DFT results

amorphous InGaZnO4, O atom (bonded to 1 In, 1 Ga and 2 Zn; 2.80 Å from the defect) at an O vacancy holding two H (charge +2; as one H on metal and a hydroxyl; the missing O was bonded to 3 In and 1 Zn; nearest metals In at 2.0 Å, In at 2.3 Å, In at 2.4 Å, Zn at 2.4 Å and Zn at 3.0 Å)
functional: HSE06 on r2SCAN geometries
remark: such values missed their lab check; a learned potential made the glass
¹⁷O QCC (C_Q): 3.33 MHz

trigonal ditantalum carbide [P-3m1, #164], tungsten interstitial defect (W_i)
functional: optB86b-vdW on r2SCAN geometries
remark: not checked against measurements
impurity formation energy of W with μ_W = E_bulk(W): 7.86 eV

elemental silicon, pair made of an iron interstitial defect and a hydrogen interstitial defect (Fe_i–H_i), charge +2, spin 3/2, about Cs symmetry, nucleus: Si with 4 Si at 2.36 to 2.41 Å and 1 Fe at 2.77 Å, 2.77 Å from the atom with the most spin, mean of 2 alike
functional: HSE
remark: the isotropic part lacks core polarization
smallest-magnitude principal value of the ²⁹Si hyperfine tensor: -4.42 MHz
²⁹Si A-tensor principal component of second-largest magnitude: -4.96 MHz
silicon-29 hyperfine interaction along the principal axis of strongest coupling: -5.65 MHz

hexagonal Ti5Ge3 [P63/mcm, #193], r2SCAN-relaxed structure
functional: r2SCAN + Boltzmann transport with a constant mean free path
remark: this method missed its lab check; a component's sign depends on the scattering that is assumed; the bands' parts of the mean Hall coefficient nearly cancel, so unequal scattering could change even its sign
295 K ordinary Hall coeff. (low field, B along a, − for electrons, + for holes): -0.276 ×10⁻¹⁰ m³/C
low-field ordinary R_H (295 K, H ∥ c): 3.98 ×10⁻¹⁰ m³/C
direction-averaged ordinary low-field Hall coefficient R_H at 295 K (negative for electrons): 1.14 ×10⁻¹⁰ m³/C

Cl–H bond scission in HCl* to give Cl* and H* on Si-terminated tetragonal MoSi2(112) in the presence of 9.7 preadsorbed F per nm², lateral cell area: 1.24 nm²
functional: harmonic transition-state theory on rev-vdW-DF2
remark: this method missed its lab check on clean surfaces' barriers; the surface itself rearranges; may include a further rebuilding of the surface; any barrier to entering the layer is left out
log10 of the reactive sticking probability at 300 °C, assuming no blocking by the layer: -4.3

amorphous In-Ga-Zn oxide (In:Ga:Zn = 2:1:2), Zn atom (bonded to 4 O at 1.90 to 2.23 Å), defect-free, quenched sample 1
functional: LAK on r2SCAN geometries
remark: such values missed their lab check; a learned potential made the glass
⁶⁷Zn NMR quadrupolar coupling parameter C_Q: 35.3 MHz

polar orthorhombic (Pca21) ZrO2 with Mg on 3.12% of the cation sites and Nb on 6.25% of the cation sites, stress-free, one quasi-random Zr29Nb2MgO64 cell, single domain, axis 1 the long one and 3 along the polarization as counted from fluorite
functional: r2SCAN+rVV10
remark: not checked against measurements
piezoelectric strain constant d33: -2.7 pm/V
piezoelectric strain constant d31: -3.6 pm/V
piezoelectric strain constant d32: -3.2 pm/V
piezoelectric strain constant d15: -3.4 pm/V
piezoelectric strain constant d24: 9.0 pm/V
effective piezoelectric coefficient d33,f of a clamped film along c: -4.65 pm/V

methylated amorphous SiO2 (a model of SiOCH), with 2.8 Si-CH3 and 1.4 OH per nm², reaction O-H* + Ta(NMe2)5 → O-Ta(NMe2)4* + HNMe2 (Ta(NMe2)5 = pentakis(dimethylamido)tantalum) at a full inhibitor layer of acetic acid (bound by AcOH + OH* → C2H3O2* + H2O; 0.7 per nm²), 1.45 nm² cell, gas at 10 Pa
functional: transition-state theory on r2SCAN+rVV10
remark: not checked against measurements; one patch of a glass that a learned potential made; the slab may have a lower form; with estimated vibrations
activation energy of the reaction from the adsorbed state, from the local Arrhenius slope at 250 °C: 0.87 eV
log10 of the frequency factor for reaction of the adsorbed molecule in s⁻¹ at 250 °C: 13.9
decadic logarithm of the rate coefficient in s⁻¹ for reaction out of the adsorbed state at 250 °C: 5.5
log10(k_rev/s⁻¹) at 250 °C: 3.1
log10 of the reaction probability per impingement at T = 250 °C: -9.1

Ga-doped Ir(111) (one substitutional dopant, site 4.4 Å below the surface)
functional: rev-vdW-DF2
Δz of Ga from the topmost clean-surface atoms (positive outward): -4.41 angstrom
off-center displacement of Ga: 0.01 angstrom
distance between Ga and the closest Ir atom: 2.73 angstrom
net Bader charge of Ga: 0.81 e
maximum displacement of the host atoms: 0.03 angstrom

•N≡Ga3 center near the interface of SiO2 on GaN(1-100), 0.8 Å into the GaN from interface 1, total charge 0, reaction: N• + H2 → N-H + H
functional: HISS + transition-state theory with a kT/h prefactor
remark: one path at one site in one model; the products have a lower arrangement; not checked against measurements
log10 of the backward rate constant in s⁻¹, including ZPE correction, at 125 °C: 5.6
log10 of the backward rate constant in s⁻¹, including ZPE correction, at 400 °C: 8.8

HfZrO4 [P-1], H on O's site, an ordered alloy, on the 2i site with 1 Hf + 2 Zr + 1 O neighbours at a mean 2.20 Å
functional: DD-RSH-CAM
remark: this charge state isn't settled
closest hydrogen–hafnium distance, charge state -2: 1.97 angstrom
magnitude of the H displacement from its lattice site for defect charge -2: 1.33 angstrom
closest hydrogen–hafnium distance, charge state -3: 1.89 angstrom
magnitude of the H displacement from its lattice site for defect charge -3: 1.36 angstrom

V_O in a-In-Ga-Zn-O (In:Ga:Zn = 4:1:1), 174-atom model no. 5, E_F = E_CBM, chemical potential from ½O2
functional: HISS
remark: a learned potential made the glass; not checked against measurements; a lower path may be missing
ΔE_f(min) + ΔE_m(long-range) for charge state +2: 4.39 eV

4H-SiC with a nitrided SiO2 dielectric on its polar faces, C atom (bonded to 1 H at 1.09 Å and 3 Si at 1.87 to 1.92 Å; 0.9 Å into the 4H-SiC from the interface at the C face (000-1) of 4H-SiC) in a stack
functional: HSE06 ΔSCF
remark: atoms' shifts narrowly missed their lab check; one small model of the interface
carbon 1s binding energy minus its average over the interior of the 4H-SiC: 0.53 eV

diffusion of the Si self-interstitial along the coincidence interface of B20 CoSi(001) with Ru(0001), coincidence lattice with 5:15 surface cells, θ = 11.6°, ε(Ru) = 2.5%, -1.4%
functional: RPBE
remark: the same calculation in r2SCAN missed its lab check; an idealized interface; not relaxed in its magnetic state; the interface was relaxed in a higher electronic state
migration barrier along [100]: 1.66 eV
migration barrier along [010]: 1.66 eV

m-hafnium dioxide, nitrogen interstitial defect (N_i), overall spin moment 0 μB when the defect charge is -1, 1 μB when it is -2
functional: DD-r2SCAN
remark: a lower electronic state was found; one charge is never the lowest (negative U); such values missed their lab check
structural relaxation energy of the q = -1 state from the atomic positions of the q = -2 state: 3.12 eV

Mo (110), bare, reaction MeSH → SMe* + H* (by S-H scission; MeSH = methanethiol), in-plane cell area 1.12 nm², pressure of the gas 10 Pa
functional: transition-state theory on optB88-vdW//r2SCAN+rVV10
remark: r2SCAN+rVV10 missed its lab check on sticking probabilities; with estimated vibrations
log10 of the site-normalised net rate (s⁻¹) at 150 °C, parallel reactions not considered: 4.6
log10 of the site-normalised net rate (s⁻¹) at 250 °C, parallel reactions not considered: 4.5
log10 of the site-normalised net rate (s⁻¹) at 350 °C, parallel reactions not considered: 4.5
log10 of the site-normalised net rate (s⁻¹) at 450 °C, parallel reactions not considered: 4.5

water attack on cluster-modeled SiGe (SiH2F-GeH3) with Si-Ge bond rupture in aqueous solution, pure water, 3 explicit water molecules added, via the associative pathway
functional: DLPNO-CCSD(T)/CBS//B3LYP-D4 plus ωB97M-V/SMD solvation
remark: this method missed its lab check
ΔG of the reactant complex vs. separated reactants (25 °C): 25.5 kJ mol⁻¹
relative free energy ΔG of the adduct IM1 at 25 °C (separated reactants taken as zero): 83.9 kJ mol⁻¹
ΔG‡(TS2) with respect to the separated reactants for Si–Ge bond scission at 25 °C: 79.2 kJ mol⁻¹
Gibbs free energy of the second intermediate (bond cleaved, new group on the central atom) relative to the separated reactants at 25 °C: 64.7 kJ mol⁻¹
G_rel of the 3rd TS (2 H transfers, T = 25 °C, separated reactants as reference): 66.7 kJ mol⁻¹
Gibbs free energy of the product complex relative to the separated reactants at 25 °C: -73.8 kJ mol⁻¹

isolated Ir adatom on Cu(110) under 3% biaxial compressive strain
functional: transition-state theory on PBEsol with r2SCAN+rVV10's prefactor
remark: not checked against measurements; the adatom is metastable, as it's lower once it enters or rearranges the surface; the adatom is partly embedded, or the surface buckles under it; the prefactor is assumed, and may be tenfold off; only a scale, as the barrier is under 3 kT
Γ_ex per path for adatom exchange with a surface atom at 25 °C: 1.5e+12 s⁻¹
Γ_ex per path for adatom exchange with a surface atom at 100 °C: 1.9e+12 s⁻¹
Γ_ex per path for adatom exchange with a surface atom at 250 °C: 2.5e+12 s⁻¹
Γ_ex per path for adatom exchange with a surface atom at 400 °C: 2.9e+12 s⁻¹

gaseous B(iPr)Cl2, name: dichloro(isopropyl)borane
functional: PBE0-D3(BJ)//ωB97X-D3(BJ)
remark: not checked against measurements
adiabatic electron affinity: 0.22 eV
vertical detachment energy of the anion: 1.28 eV

cubic rhodium aluminide [Pm-3m, #221], C atoms dispersed at random in the lattice interstices, 6.1 defects per 100 lattice sites
functional: GGA-PBEsol
remark: a cell changed shape, which a film might not allow
root-mean-square displacement of atoms from their ideal lattice positions: 0.17 angstrom
largest principal strain against the perfect crystal at equal volume (in any cell, uncertain by up to 2 points): 5.7 %
mean number of aluminum neighbours around an interstitial: 2.5
mean number of rhodium neighbours around an interstitial: 3.4

reaction Al(N(CH3)2)(MeCp)* → Al(MeCp)* + N(CH3)2* on Al/Sc-terminated Al3Sc(111)
functional: optB88-vdW//rev-vdW-DF2
remark: this method puts whole depositions too far uphill
reaction energy with each species adsorbed separately: 0.28 eV

polar orthorhombic (Pca21) ZrO2 with Al on 6.25% of the cation sites and compensating vacancies on 1.56% of the O sites, clamped to the polar phase's (111) plane at -1% biaxial strain, in its own lowest orientation, one quasi-random Zr30Al2O63 cell
functional: HSE06 on r2SCAN+rVV10 geometries
remark: not checked against measurements; the best-oriented polar phase is strongly distorted
computed band gap (counting any defect levels): 5.2 eV

amorphous InGaO_x (In/Ga = 3/1), In atom (neighbours O at 2.01, 2.05, 2.10 and 2.18 Å; nearest metal In at 3.25 Å; 2.27 Å from the defect) at an O vacancy (charge +1; the missing O was bonded to 4 In; nearest metals In at 2.2 Å, In at 2.3 Å, In at 2.3 Å, In at 2.4 Å and In at 3.6 Å)
functional: HSE06 on r2SCAN geometries
remark: a learned potential made the glass; it may ionize in a larger cell; this form is never the stable one in HSE06
s-orbital spin population in the atom's PAW sphere: 0.016 electrons
p component of the local spin magnetization in the PAW sphere: 0.012 electrons
d-orbital spin population in the atom's PAW sphere: 0.007 electrons

gas-phase dissociative electron attachment e⁻ + S(OH)(OiPr) → S(OiPr) + OH⁻
functional: ωB97M-V//ωB97X-D3(BJ)
remark: not checked against measurements
thermochemical threshold at 0 K: 1.41 eV

reaction Ru(CH3NC(CH3)NCH2)(Me-amd)* → Ru(Me-amd)* + CH3NC(CH3)NCH2* on Ru/Si-terminated CsCl-type RuSi(110), Me-amd: N,N'-dimethylacetamidinate
functional: harmonic transition-state theory on r2SCAN+rVV10//rev-vdW-DF2
remark: the same calculation in rev-vdW-DF2 missed its lab check on barriers; no saddle, and the path may rise further
log10(k_1/s⁻¹), forward step, T = 200 °C: 1.4
log10(k_1/s⁻¹), forward step, T = 300 °C: 3.3
log10(k_1/s⁻¹), forward step, T = 400 °C: 4.7
log10 of the reverse rate constant in s⁻¹ at 300 °C, per site at unit coverages: 6.8

monoclinic zirconium oxide, aluminum atom occupying a zirconium lattice site (Al_Zr), charge 0, spin 1/2, about C1 symmetry, nucleus: Zr with 7 O at 2.04 to 2.30 Å, 4.77 Å from the atom with the most spin
functional: HSE
remark: a lower, rearranged state exists; the isotropic part is numerically unsure by about 3 MHz; the isotropic part lacks core polarization
smallest-magnitude principal value of the ⁹¹Zr hyperfine tensor: 0.18 MHz
intermediate-magnitude principal value of the ⁹¹Zr hyperfine tensor: 0.24 MHz
⁹¹Zr hyperfine interaction tensor eigenvalue of greatest magnitude: -1.27 MHz

(100) face of Cu2O with 5.6 bridging OH groups per square nanometer, as a model of natively oxidized copper, against amorphous SiO2 with 4.1 OH groups per square nanometer, initial uptake of MoCl5 after the inhibitor (dimethylamino)trimethylsilane (100 Pa; a layer with a one-molecule gap in each cell wherever it stays), 10 Pa precursor partial pressure
functional: transition-state theory on HSE06-D3(BJ)//r2SCAN+rVV10 (no better than guessing on published processes)
remark: r2SCAN+rVV10 missed its lab check on sticking probabilities; first steps on ideal surfaces, not a film's selectivity; one patch of a glass that a learned potential made; the slab has a lower form; this approach missed its lab check on selectivity; uptake on oxidised Cu may be too high
orders of magnitude in uptake-rate ratio, oxidized Cu over SiO2, at 250 °C: 6.4

gas-phase dissociative ionization e⁻ + HfCl(NMe2) → Hf(NMe2)⁺ + Cl + 2 e⁻
functional: r2SCAN-D4//ωB97X-D3(BJ)
remark: not checked against measurements; the spin-orbit correction may lower a closed shell slightly too much
thermochemical threshold at 0 K: 11.22 eV

amorphous In-Ga-Zn-O (In:Ga:Zn = 3:1:1), In atom (neighbours O at 2.06, 2.09, 2.11, 2.13 and 2.16 Å; nearest metal In at 3.20 Å; 2.17 Å from the defect) at an O vacancy (charge +1; the missing O was bonded to 2 In, 1 Ga and 1 Zn; nearest metals Ga at 1.6 Å, In at 2.2 Å, In at 2.3 Å, Zn at 2.6 Å and Ga at 3.2 Å)
functional: HSE06 on r2SCAN geometries
remark: a learned potential made the glass; the structure isn't a minimum in HSE06; it may ionize in a larger cell; this form is never the stable one in HSE06
s-orbital spin population in the atom's PAW sphere: 0.004 electrons
p component of the local spin magnetization in the PAW sphere: 0.001 electrons
d-orbital spin population in the atom's PAW sphere: 0.002 electrons

gaseous WCp2
functional: PW6B95-D3(BJ)//ωB97X-D3(BJ)
remark: the singlet is spin-contaminated, so the true gap may be twice this; strong spin-orbit coupling is left out
relative energy of the singlet (triplet taken as zero): 16.2 kJ mol⁻¹

Fe2O3(01-12) (α phase, bare surface), reaction Fe* + Al(CH3)3(g) → [1 Al in Fe's place]* + Fe(CH3)3(g) at a top Fe atom (originally bonded to 5 O), A = 1.35 nm² per surface cell
functional: HSE06-D3(BJ)//r2SCAN+rVV10
remark: not checked against measurements
reaction energy of the conversion: -0.44 eV

gaseous SbO2(OH)⁻, doublet, anion of: hydroxodioxoantimony
functional: ωB97X-D3(BJ)
center-to-ligand d_min(Sb–O): 1.850 angstrom
maximum centre-to-ligand Sb–O distance: 2.005 angstrom
minimum bond angle θ(O–Sb–O): 99 degrees
widest O–Sb–O angle: 121 degrees